Computed values

Within rev-vdW-DF2, HfSSe (P3m1) (+1.5% strain along [1-100], no Poisson relaxation) is found to have a strain energy of 2.221 meV per atom and a longitudinal stress in uniaxial tension (+) or compression (−) of 2.025 GPa.

Within DFT (PBEsol), GeSi2O6 (C222) (+1.6% uniaxial strain along [001]) is found to have a strain energy of 0.880 meV per atom and a longitudinal stress in uniaxial tension (+) or compression (−) of 1.232 GPa.

Within MACE-MPA-0 (machine-learned potential), NbNiAl2 (I-4m2) (uniaxial strain ε = +2% along [100]) is found to have a strain energy of 0.240 meV per atom and a longitudinal stress in uniaxial tension (+) or compression (−) of 0.339 GPa.

Within DFT (PBE), CdHgSe2 (P-4m2) (ε_biax = -1% in the (001) plane) is found to have a strain energy of 0.721 meV per atom and an average in-plane stress (σxx + σyy)/2 (tensile > 0) of -0.392 GPa.

Within MACE-MPA-0 (machine-learned potential), In2TeS (Fmmm) (under +3.6% shear between [100] and [010]) is found to have a strain energy of 0.299 meV per atom and a shearing stress of 0.131 GPa.

BaCu2S2 (I4/mmm) (-2% uniaxial strain along [100]) was studied in RPBE, where its strain energy equals 2.740 meV per atom and its longitudinal stress in uniaxial tension (+) or compression (−) equals -2.080 GPa.

Within MACE-MPA-0 (machine-learned potential), Pt10AuAlP2 (Pmmm) (ε_biax = +1.5% in the (001) plane) is found to have a strain energy of 4.159 meV per atom and an average in-plane stress (σxx + σyy)/2 (tensile > 0) of 2.757 GPa.

Within PET-OMat-S (machine-learned potential), rutile HfO2 ((001) in-plane biaxial strain of +3%, no out-of-plane cell relaxation) is found to have a strain energy of 29.29 meV per atom and an average in-plane stress (σxx + σyy)/2 (tensile > 0) of 11.40 GPa.

Within revPBE, TiPtSi (F-43m) (ε_biax = -0.8% in the (001) plane) is found to have a strain energy of 1.401 meV per atom and an average in-plane stress (σxx + σyy)/2 (tensile > 0) of -1.578 GPa.

Within PBE+D3(BJ), HfPtS2Se2 (Pm) (+4.5% shear strain between [010] and [100]) is found to have a strain energy of 1.951 meV per atom and a shearing stress of 0.650 GPa.

Cd2SSe (P3m1) (+3% biaxial strain in the (11-20) plane, other dimensions held) was studied in DFT (PBE), where its strain energy equals 16.47 meV per atom and its average in-plane stress (σxx + σyy)/2 (tensile > 0) equals 2.921 GPa.

MgCdSe2 (R3m) ((10-10) in-plane biaxial strain of +1%, no out-of-plane cell relaxation) was studied in r2SCAN meta-GGA, where its strain energy equals 1.932 meV per atom and its average in-plane stress (σxx + σyy)/2 (tensile > 0) equals 1.097 GPa.

CePbAl2O6 (R32) (ε_biax = -3.6% in the (0001) plane) was studied in DFT (PBE) (remark: doubtful), where its strain energy equals 39.91 meV per atom.

HfNi2Si2 (I4/mmm) (ε_biax = +1% in the (001) plane) was studied in PET-OMAD-S (machine-learned potential), where its strain energy equals 1.197 meV per atom and its average in-plane stress (σxx + σyy)/2 (tensile > 0) equals 1.483 GPa.

HfTiO4 (I-4m2) (-1% biaxial strain in the (001) plane) was studied in PBE+U, where its strain energy equals 2.283 meV per atom and its average in-plane stress (σxx + σyy)/2 (tensile > 0) equals -2.763 GPa.

Within CHGNet 0.3.0 (machine-learned potential), CdZn3Te4 (P3m1) (ε_biax = -1.2% in the (0001) plane) is found to have a strain energy of 1.069 meV per atom and an average in-plane stress (σxx + σyy)/2 (tensile > 0) of -0.473 GPa.